DFT results

| Formula | Symmetry | System | Theory | Remark | Result |
|---|---|---|---|---|---|
| fcc Au | - | substitutional Ge | r2SCAN | the same calculation in PBEsol missed its lab check | relaxation volume 0.6 Å3; formation energy sensitivity to equibiaxial tensile strain in the (111) plane, ∂E_form/∂ε -3 meV/%; dE_f/dε (uniaxial stress ∥ [100], tensile ε > 0) 0 meV/% |
| amorphous In-Ga-Zn oxide (In:Ga:Zn = 2:3:1) | - | O atom (bonded to 1 In and 2 Ga; 3.73 Å from the defect) at interstitial H (charge -1; as H on metal; nearest metals In at 1.8 Å, Ga at 1.8 Å, Zn at 2.8 Å, Ga at 3.0 Å and In at 3.1 Å) | HSE06 on r²SCAN geometries | such values missed their lab check; a learned potential made the glass; usually not the lowest form at this charge | ¹⁷O QCC (C_Q) 5.52 MHz |
| conversion of [Ga(C2H6O7P2)(OH)(H2O)3] to [Ga(C2H5O7P2)(OH)(H2O)2]⁻ in water by H⁺ dissociation coupled with H2O elimination | - | ligand, in any protonation state: 1-hydroxyethane-1,1-diphosphonate | r²SCAN-D4/SMD//B3LYP-D4 with no outer waters and a literature proton hydration energy | the same calculation in ωB97M-V/SMD missed its lab check; the method's mean absolute error on like measurements is 4.0 log units | ionisation constant pKa at 25 °C 2.6 |
| polar orthorhombic (Pca21) HfO2 with uncompensated vacancies on 1.56% of the O sites | - | (001) film at +2% biaxial strain, Hf32O63 cell | r²SCAN+rVV10 | - | mass per unit volume 10.269 g/cm3; effective frequency of the polar phonons 290 cm^-1 |
| bare, unpassivated NiSi(010) (space group No. 62, Pnma setting, b shortest) | - | Cl atom (in CH3AlCl; bonded to Al, and to Ni of the surface) of reacted AlMe2Cl (split into CH3AlCl (on Ni and Si) and CH3 (on Si)), coverage 0.89 per nm² | PBEsol ΔSCF on r²SCAN+rVV10 geometries | its lab check passed, but had no case like this; the thin slab distorts; the surface is metastable, as it has a lower form; other products may be lower | Fermi-referenced Cl 2p3/2 XPS binding energy calibrated to a single measured peak 198.88 eV |
| dissociative electron ionisation of an isolated SO2Cl molecule into SOCl⁺, atomic oxygen and 2 outgoing electrons | - | - | r²SCAN-D4//ωB97X-D3(BJ) | not checked against measurements | thermodynamic energy threshold E_thr at 0 K 13.45 eV |
| bare Pt(111) slab | - | reaction Mo(PhEt)2 → C16H19Mo* + H* (by C-H scission; Mo(PhEt)2 = bis(ethylbenzene)molybdenum), 1.07 nm² cell | r²SCAN+rVV10 | crowded by its periodic images | C–H separation at the saddle point for the bond that breaks 1.72 Å; TS imaginary frequency (lower bound) 476 cm^-1 |
| A15 Mo3Ga | Pm-3n | r2SCAN structure | r²SCAN + spin-orbit coupling + Boltzmann transport with a constant relaxation time | the same calculation in r2SCAN missed its lab check on Hall coefficients for a constant mean free path | low-field ordinary Hall constant at 295 K (positive if hole-like) -0.877 ×10⁻¹⁰ m³/C |